Computed values

crystal  theory  remark  result
film of gallium(111) on barium germanate (001)  r2SCAN+rVV10  this method failed a lab check: work of separation  work of interfacial separation 0.81 J m⁻²
tungsten(110)/aluminum fluoride (11−20)  r2SCAN+rVV10 with HSE06 band edges  -  n-type Schottky barrier 3.05 eV
film of magnesium fluoride (110) on aluminum nitride (10-10)  r2SCAN+rVV10  -  work of interfacial separation 1.59 J m⁻²; shortest interfacial contact distance 1.79 Å; dipole-induced potential shift at the interface 0.25 eV
junction between indium phosphide and Hg0.3125Zn0.5Mg0.1875S0.5625Te0.4375, coherently strained to (110)-oriented InP  HSE06 + spin-orbit coupling  this method failed a lab check: barrier for electrons  conduction-band offset (Hg0.3125Zn0.5Mg0.1875S0.5625Te0.4375 minus InP) -0.109 eV
AlSc on amorphous HfSiO4  r²SCAN  a learned potential made the glass; this method failed a lab check: effective work function on HfO₂  eWF 3.730 eV
I-42d MgSiAs2(001) on I-42d CdSnP2(100)  r2SCAN+rVV10 with HSE06 band edges  not checked against measurements  valence-band offset (MgSiAs2 minus CdSnP2) 0.01 eV; conduction-band offset (MgSiAs2 minus CdSnP2) 0.57 eV
molybdenum(110)/MoSi-terminated trimolybdenum silicide (001)  r2SCAN+rVV10  -  work of separation (WoS) 4.81 J m⁻²; W_ad (capped at 2γ_metal) 4.81 J m⁻²; contact angle θ 65 degrees; metal–substrate distance 2.15 Å
film of hafnium disulfide (0001) on hexagonal zinc sulfide (10-10) [4H polytype]  r2SCAN+rVV10  -  work of interfacial separation 0.29 J m⁻²; shortest interfacial contact distance 2.61 Å; dipole-induced potential shift at the interface -0.66 eV
nickel germanide/CdZnTe2(110) contact  r2SCAN with HSE06 band edges  this method failed a lab check: a barrier's change between two contacts on one III–V crystal; this method failed a lab check: a barrier's change between two nitrides or other such compounds on Si or Ge  n-type Schottky barrier 0.65 eV; p-type Schottky barrier 0.83 eV
niobium(110)/diamond-type carbon(110)  r2SCAN+rVV10  -  metal–substrate distance 1.85 Å
AlGaN2(010) [wurtzite (10-10)]/Ca3BiN(100) stack  r2SCAN+rVV10 with HSE06 band edges  -  valence-band offset (AlGaN2 minus Ca3BiN) -3.98 eV; conduction-band offset (AlGaN2 minus Ca3BiN) -0.30 eV
film of Cu3Sn(100) on Sr4P2O(101)  r2SCAN+rVV10  this method failed a lab check: work of separation  work of interfacial separation 1.23 J m⁻²
P63/mmc PtSn(10-11) on I-4 Ni3P(110)  r2SCAN+rVV10  -  work of interfacial separation 2.52 J m⁻²; shortest interfacial contact distance 2.26 Å; work function of PtSn minus that of Ni3P 0.00 eV
vertical gallium selenide/Sb2Te2Se heterostructure of monolayers  r2SCAN+rVV10 with HSE06 band edges  -  conduction-band offset (GaSe minus Sb2Te2Se) 1.060 eV
bilayer of VNi2Te3  r2SCAN+rVV10  -  out-of-plane interlayer stiffness 54.2 GPa/nm; shear stiffness K_s 15.9 GPa/nm; z_min(upper-layer nuclei) − z_max(lower-layer nuclei) 3.156 Å
film of tantalum monoboride (111) on BiAlO3(11-20)  r2SCAN+rVV10  this method failed a lab check: work of separation  work of interfacial separation 2.50 J m⁻²
film of aluminum arsenide (110) on silver aluminum telluride (101)  r2SCAN+rVV10  -  work of interfacial separation 0.61 J m⁻²; shortest interfacial contact distance 2.46 Å; dipole-induced potential shift at the interface 0.05 eV
manganese sulfide (100)/dicalcium silicide (001) stack  r2SCAN+rVV10 with HSE06 band edges  -  valence-band offset (MnS minus Ca2Si) -1.68 eV; conduction-band offset (MnS minus Ca2Si) 0.47 eV
crystalline Hf3MoC4 on amorphous ZrO2 with 7 O/nm² between them  r²SCAN  a learned potential made the glass; this method failed its lab check  eWF 3.744 eV
P-3m1 La2O3(0001) on Fm-3m Ni(111)  r2SCAN+rVV10  an idealized interface; this method failed its lab check  static (relaxed-ion) inverse interfacial capacitance -0.9 m²/F; additional equivalent oxide thickness (EOT) including ionic relaxation -0.3 Å
amorphous Sc0.8Al0.2O1.5 on 4H-SiC  r2SCAN with hybrid band edges  a learned potential made the glass; this method failed a lab check: barrier for electrons  conduction-band offset (Sc0.8Al0.2O1.5 minus 4H-SiC) 0.777 eV
largely disordered NiTa gate electrode on amorphous zirconia, interfacial oxygen 2 nm⁻²  r2SCAN with HSE06 band edges  a learned potential made the glass; doubtful  p-type Schottky barrier 3.971 eV
film of hafnium oxide (011) [Pbca] on tungsten mononitride (0001)  r2SCAN+rVV10  this method missed its lab check  static dielectric constant κ of the film's parent bulk crystal perpendicular to the interface 19.6; ion-clamped dielectric constant of the film's bulk crystal perpendicular to the film plane 4.79
molybdenum diphosphide (111)/ScAlN2(010) [wurtzite (10-10)] stack  r2SCAN+rVV10 with HSE06 band edges  this method failed a lab check: a barrier's change between two metals on one substrate  n-type Schottky barrier 1.35 eV; p-type Schottky barrier 2.85 eV
1L-α-In2Se3 (tetrahedral indium down) supported on aluminum(111)  r2SCAN+rVV10  -  W_ad (unrelaxed) 0.329 J m⁻²; interlayer spacing at the contact 3.33 Å; contact work function 4.147 eV; ΔE_vac on adding the sheet 1.392 eV
silver(001)/Hf-terminated strontium hafnate (101)  r2SCAN+rVV10  this method failed a lab check: a work of adhesion's change between two substrates  work of separation (WoS) 1.17 J m⁻²; W_ad (capped at 2γ_metal) 1.17 J m⁻²; contact angle θ 96 degrees
film of Pt2Si3(0001) on cuprous oxide (111)  r2SCAN+rVV10  -  shortest interfacial contact distance 1.64 Å; dipole-induced potential shift at the interface -0.31 eV
junction between In0.8125Al0.1875As and GaAs0.25Sb0.75, coherently strained to (001)-oriented InP  HSE06 + spin-orbit coupling  -  conduction-band offset (GaAs0.25Sb0.75 minus In0.8125Al0.1875As) 0.537 eV; valence-band offset (In0.8125Al0.1875As minus GaAs0.25Sb0.75) -0.654 eV; calculated E_g(In0.8125Al0.1875As) 0.751 eV; calculated E_g(GaAs0.25Sb0.75) 0.634 eV
ScIr/SiGe(110) contact  r²SCAN  -  interfacial energy γ 0.51 J m⁻²
LaS on SiGe(110)  r²SCAN  -  interfacial energy γ 0.72 J m⁻²
film of calcium hydride iodide (001) on gold(III) oxide (110)  r2SCAN+rVV10  -  work of interfacial separation 0.85 J m⁻²; shortest interfacial contact distance 2.30 Å; dipole-induced potential shift at the interface -0.08 eV
RuB2 on SiGe(001)  r²SCAN  -  interfacial energy γ 1.19 J m⁻²